First-principles data

When the reaction Si3H8(g) + H* → Si2H5* + SiH4(g) (exchange with a surface group; the molecule's Si atom gives one of its own H atoms to the leaving group, and takes the surface's) at a surface Si atom on hydrogen-covered silicon (110) surface (1.25 nm² cell) is calculated with transition-state theory on ωB97M-V//r2SCAN+rVV10 with a CCSD(T) cluster correction (remark: not checked against measurements), the common logarithm of the rate constant in s⁻¹ for the adsorbed reactant to cross the barrier at 800 °C is 3.8 and the common logarithm of the rate constant in s⁻¹ for the adsorbed reactant to cross the barrier at 1000 °C is 5.2.